DFT (PBE) gives a thin film exposing the (001) face of hafnium(IV) carbide (HfC) (about 14 Å thick) a density of states within about 0.2 eV of the Fermi level of 0.128 states/eV per atom.

WC gives a (0001) film of Fe3Ni2 (about 8 Å thick ({111} on the underlying cubic axes), with W for the outermost Fe) a density of states within about 0.2 eV of the Fermi level of 1.115 states/eV per atom, a spin polarisation near the Fermi level of -18.96 % and a largest spin moment on one atom of 2.396 μB.

DFT (PBE) gives the (11-20) surface of CaMgSi in P-6m2 (11.4 Å film) a density of states within about 0.2 eV of the Fermi level of 0.559 states/eV per atom.

r2SCAN+D3(BJ) gives a two-dimensional (2D) nanosheet of MoTaSe4 in Cm, monoclinic (1 layer) a density of states within about 0.2 eV of the Fermi level of 0.511 states/eV per atom.

PBE+D3(BJ) predicts that HfTe2 in P-3m1 has a density of states within about 0.2 eV of the Fermi level of 0.297 states/eV per atom and a mean Fermi velocity of 5.127 10⁵ m/s.

DFT-LDA gives the (0001) surface plane of hcp cobalt metal (7.9 Å film) a density of states within about 0.2 eV of the Fermi level of 0.944 states/eV per atom, a spin polarisation near the Fermi level of -63.47 % and a largest spin moment on one atom of 1.636 μB.

DFT-LDA gives the (110) surface plane of NiCoFe2 in P4/mmm, tetragonal (8.1 Å film) (remark: doubtful: the cells may differ in a second way, such as a distortion that only some of them made, so their differences needn't come from the stated change) a density of states within about 0.2 eV of the Fermi level of 0.946 states/eV per atom and a spin polarisation near the Fermi level of -63.17 %.

DFT (PBE) gives the (11-20) surface plane of iron palladium (FePd) in R-3m, rhombohedral (6.7 Å film) a density of states within about 0.2 eV of the Fermi level of 0.982 states/eV per atom, a spin polarisation near the Fermi level of -56.46 % and a largest spin moment on one atom of 2.990 μB.

DFT (PBE) gives the (110) surface plane of AlWAs in I4mm, tetragonal (9.3 Å film) a density of states within about 0.2 eV of the Fermi level of 0.591 states/eV per atom.

DFT (PBE) predicts that the (111) surface plane of Cu3Au-type Ag3Au (7.2 Å film) (remark: doubtful) has a density of states within about 0.2 eV of the Fermi level of 0.496 states/eV per atom.

DFT (PBEsol) predicts that the (100) surface of Ru2IrCo in I4/mmm (7.4 Å film) has a density of states within about 0.2 eV of the Fermi level of 1.545 states/eV per atom.

DFT (PBEsol) gives the (100) surface plane of MoTi3N2 in Imm2, orthorhombic (4.1 Å film) a density of states within about 0.2 eV of the Fermi level of 0.794 states/eV per atom.

DFT (PBEsol) gives the (11-20) surface plane of AuPt in R-3m, rhombohedral (8.4 Å film) a density of states within about 0.2 eV of the Fermi level of 0.997 states/eV per atom.

DFT (PBE) gives the (001) surface plane of Cu3Co in C2/c, monoclinic (3.5 Å film) a density of states within about 0.2 eV of the Fermi level of 0.851 states/eV per atom, a spin polarisation near the Fermi level of -69.13 % and a largest spin moment on one atom of 1.814 μB.

DFT (PBEsol) predicts that hcp elemental magnesium in P63/mmc, hexagonal has a density of states within about 0.2 eV of the Fermi level of 0.427 states/eV per atom.

DFT (PBE) predicts that the (001) surface plane of FeAgAs in P4/nmm, tetragonal (18.3 Å film) (remark: doubtful) has a density of states within about 0.2 eV of the Fermi level of 0.493 states/eV per atom.

DFT-LDA predicts that a two-dimensional (2D) nanosheet of SnVS3Se in P21/m, monoclinic (1 layer) has a density of states within about 0.2 eV of the Fermi level of 0.533 states/eV per atom, a spin polarisation near the Fermi level of 12.52 % and a largest spin moment on one atom of 0.408 μB.

r2SCAN meta-GGA gives the (001) surface plane of rutile molybdenum(IV) oxide in P42/mnm, tetragonal (5.4 Å film) a density of states within about 0.2 eV of the Fermi level of 0.258 states/eV per atom.

DFT (PBE) predicts that the (11-20) surface plane of GaBNSb in P3m1, trigonal (8.6 Å film) has a density of states within about 0.2 eV of the Fermi level of 0.086 states/eV per atom.

DFT-LDA predicts that VGe2As in R3m, rhombohedral has a density of states within about 0.2 eV of the Fermi level of 0.653 states/eV per atom and a mean Fermi velocity of 2.735 10⁵ m/s.

RPBE gives the (0001) surface of NbCo3 in P63/mmc (4.1 Å film) a density of states within about 0.2 eV of the Fermi level of 1.936 states/eV per atom.

WC predicts that the (11-20) surface plane of RuNi in R-3m, rhombohedral (5.2 Å film) has a density of states within about 0.2 eV of the Fermi level of 2.098 states/eV per atom.

r2SCAN+SOC gives the (100) surface plane of AuNa2 in I4/mcm, tetragonal (7.4 Å film) (remark: doubtful) a density of states within about 0.2 eV of the Fermi level of 0.335 states/eV per atom.

DFT (PBEsol) gives the (10-10) surface plane of Mg2Ba in P63/mmc, hexagonal (17.0 Å film) a density of states within about 0.2 eV of the Fermi level of 0.910 states/eV per atom.

DFT (PBE) gives the (010) surface of Zr3TiN2 in Amm2 (7.7 Å film) a density of states within about 0.2 eV of the Fermi level of 0.913 states/eV per atom.

r2SCAN+SOC predicts that the (010) surface plane of MoTi in Cmmm, orthorhombic (7.0 Å film) has a density of states within about 0.2 eV of the Fermi level of 1.165 states/eV per atom.

WC gives PrSbTe in P4/nmm, tetragonal a density of states within about 0.2 eV of the Fermi level of 4.483 states/eV per atom, a spin polarisation near the Fermi level of 95.92 % and a largest spin moment on one atom of 2.013 μB.

DFT-LDA gives ordered Si0.5Ge0.25Sn0.25 in R3m, rhombohedral (remark: doubtful) a density of states within about 0.2 eV of the Fermi level of 0.057 states/eV per atom.

DFT-LDA predicts that a two-dimensional (2D) nanosheet of TiSeTe in R3m, rhombohedral (2 layers) (remark: doubtful) has a density of states within about 0.2 eV of the Fermi level of 0.469 states/eV per atom.

DFT (PBEsol) predicts that the (101) surface plane of Co2CaAs2 in I4/mmm, tetragonal (3.7 Å film) has a density of states within about 0.2 eV of the Fermi level of 0.741 states/eV per atom and a largest spin moment on one atom of 0.000 μB.

r2SCAN meta-GGA gives the (001) surface plane of Mo2Ti in Fmmm, orthorhombic (19.7 Å film) a density of states within about 0.2 eV of the Fermi level of 0.963 states/eV per atom.

DFT-LDA predicts that the (11-20) surface plane of PtSeTe in P3m1, trigonal (9.8 Å film) has a density of states within about 0.2 eV of the Fermi level of 0.305 states/eV per atom.